Computed values

Formula; Space group; Functional; Frequency of the lowest Γ-point optical mode (negative values denote imaginary frequencies) [1/cm]
HfCu₂Si₂; No. 139; SevenNet-0 (machine-learned potential); 91.51